Simulation summary

According to TM, γ′-TiCo3 has a density of states within about 0.4 eV of the Fermi level of 0.970 states/eV per atom, a spin polarisation near the Fermi level of -68.68 % and a largest spin moment on one atom of 1.113 μB.
At the r²SCAN level, a neutral palladium vacancy defect (next to 2 Ir and 10 Pd) in IrPd7 (space group Fm-3m) (32-atom host supercell, Ir-rich regime) shows a defect formation energy of 1.38 eV.
According to SevenNet-0 (machine-learned potential), 2H-YCuO2 has a volume of 15.8 Å³/atom.
According to r²SCAN, Sb substituting for Te (site 3 of 3) in Pb2SeTe (space group Pm) (1 in 6) (remark: doubtful: the cells may differ in a second way, such as a distortion that only some of them made, so their differences needn't come from the stated change) has a mean distance from the doped site to its 6 nearest neighbours of 3.147 Å and a change in volume per atom of -1.696 %.
According to HSE, a (010)-oriented Ag2CdGeSeTe3 surface (space group Cm) (13.3 Å thick layer) has a surface energy of 0.32 J/m2.
At the optB86b-vdW level, Si substituting for Te (3-fold site) in GeBi2Te4 (space group R-3m) (6.25% Si) shows a calculated widest gap near the Fermi level of 0.263 eV and a calculated gap between filled and empty levels of 0.000 eV. Experiment gives undoped GeBi2Te4 (R-3m) a band gap of 0.18 eV.
At the HSE level, In2GaSb3 (space group P-4m2) shows a calculated band gap of 0.26 eV.
According to PBEsol+U+SOC, the (001) surface of EuNiSi2 (space group Cmcm) (4.0 Å film) (remark: not the ground state) has a net moment of 1.83 μB/atom.
At the vdW-DF-C09 level, a gold atom occupying a manganese lattice site in KMnCO3F (space group P-6c2) (on 1 of 6 sublattice sites) (remark: not the ground state) shows a net spin moment of the cell of 24 μB and a largest spin moment on one atom of 4.578 μB.
According to GGA-PBEsol, a bromine atom occupying an oxygen lattice site (site 3 of 3) in Ba2WO3F4 (space group Cc) (on 1 of 12 sublattice sites) has a substitution energy of 5.06 eV.
At the HSE level, a (110)-oriented RuIr2NiAl4 surface (space group P4mm) (8.4 Å thick layer) (remark: doubtful: it includes the strain energy of another functional's geometry) shows a surface energy of 2.31 J/m2.
According to GGA-PBEsol, HfSn2GeO8 (space group Cmmm) has a transverse speed of sound in a polycrystal of 3.679 km/s and an elastic Debye temperature of 540.5 K.